According to DFT (r2SCAN), UNiGe (#62) has a largest on-site spin moment (sphere-integrated) of 2.14 μ_B and a min E(other magnetic orders) − min E(altermagnetic orders) of -24 meV per magnetic atom. According to DFT (r2SCAN), SrRhIr2Ga4 (R-3m) has a small-sphere absorption in water over the 400–700 nm range of 17 μm²/μm³ and a small-sphere absorption in water over the 700–1350 nm range of 5.2 μm²/μm³. At the DFT (r2SCAN) level, Bi2PoO4Se (#123) shows an electron effective mass in the ab plane of 0.17 m₀ and a me*[001] of 0.74 m₀. At the hybrid DFT (HSE06) level, Sn4TeSe2S (P2/m) shows a calculated VBM–CBM gap of 0.00 eV. At the r²SCAN+rVV10 level, Bi4As3 (#166) shows an ε2^inter(3 eV) of 5.4 and an ε2^inter(5 eV) of 2.1. According to r²SCAN shifted to the HSE06 gap, B2CS (#122) has a calculated energy difference ΔE (absorption onset minus band gap) of 2.21 eV, a direct-transition absorption onset at α = 10 × 10⁴ cm⁻¹ of 4.87 eV, a 589 nm absorption coefficient due to k-conserving transitions of 0.00 per μm and a maximum theoretical PV efficiency for a 0.5-micrometer-thick absorber (direct absorption only) of 0.4 %. According to r²SCAN+rVV10, La2S3 (#12) has a m* of holes at 4° from the c-axis of 1.1 m₀, a hole effective mass mh* at 4° from the (100) normal of 4.6 m₀ and a mh* (∥ b) of 5.8 m₀. At the r²SCAN+rVV10 level, C32H37BrO5 (P1) shows a formation energy per atom of -0.16 eV per atom. According to DFT (r2SCAN), Ba2MnNbS6 (#166) has a formation energy per atom of -1.59 eV per atom. At the DFT (r2SCAN) level, MgIr2Zn3Si2 (#156) shows an optical dielectric constant (real part, 633 nm) of 4.7 and an imaginary part of the dielectric function at 633 nm of 11. At the DFT (r2SCAN) level, YInSi (Cmcm) shows an ε2^inter(0.5 eV) of 85, an ε2^inter(0.75 eV) of 57, an ε2^inter(1 eV) of 34, an ε2^inter(1.25 eV) of 29, an ε2^inter(1.5 eV) of 21 and an ε2^inter(2 eV) of 18. At the DFT (r2SCAN) level, Ag2Ta3TeS6 (#38) shows an unscreened Drude plasma frequency ħω_p of 2.17 eV, a lowest bare plasma energy over all polarisations of 1.79 eV, a lowest bulk plasmon energy of 0.81 eV, an optical transparency window width ΔE above the plasmon of 0.51 eV, a total solar absorptance of an opaque surface of 64 % and a visible light transmittance of a 10 nm film of 45 %. At the DFT (r2SCAN) level, Ni2PdAl2 (#127) shows a plasma energy of 5.27 eV, a square root of the mean-square Fermi velocity of 5.88 ×10⁵ m/s, a resistivity–mean free path product (ρλ) of 11.2 ×10⁻¹⁶ Ω m², a minimum unscreened plasma frequency of 4.76 eV, a plasma frequency along the direction where it is highest of 6.15 eV and a ρλ product along the best axis of 7.28 ×10⁻¹⁶ Ω m². At the DFT (r2SCAN) level, Sc6CoCu (#139) shows a density of states at the Fermi energy of 0.88 per eV per atom. At the DFT (r2SCAN) level, Y2Pd3Zn5 (C2/c) shows a density of states at the Fermi energy of 0.39 per eV per atom. At the DFT (r2SCAN) level, Li3YNp2Se6 (#12) shows a magnitude of ms(Np) with SOC of 3.59 μ_B and a total spin moment (SOC included) of 7.76 μB per formula unit. According to DFT (r2SCAN), In2IrO6 (P42/mnm) has a K0 of 188 GPa. At the DFT (r2SCAN) level, Fe3Pd6Al (#11) shows an average volume per atom of 14.1 Å³/atom. According to r²SCAN+rVV10, Tl3PuSb2S6 (#2) has an average volume per atom of 26.6 Å³/atom. According to r²SCAN+rVV10, Rb2NpS2Cl2 (I4/mmm) has a formation energy per atom of -2.01 eV per atom. According to DFT (r2SCAN), V6GeSb (#200) has a modulus of elasticity in shear of 78.8 GPa, an E of 208 GPa, a Poisson's ratio of 0.32, a theoretical density of 7.39 g/cm3, a bulk modulus (K) of 192 GPa and a universal anisotropic index of 0.29. At the r²SCAN+rVV10 level, K3YAc2Te6 (#12) shows an yttrium electric field gradient (Vzz) of -0.189 ×10²¹ V/m², an electric field gradient asymmetry η at the yttrium nucleus of 0.21, an actinium electric field gradient (Vzz) of 5.33 ×10²¹ V/m² and an electric field gradient asymmetry η at the actinium nucleus of 0.01. According to DFT (r2SCAN), NiGaGe (R-3m) has a small-sphere absorption in water over the 400–700 nm range of 12 μm²/μm³ and a small-sphere absorption in water over the 700–1350 nm range of 6.5 μm²/μm³. At the DFT (r2SCAN) level, Ca2IrInN (#123) shows a calculated VBM–CBM gap of 0.00 eV.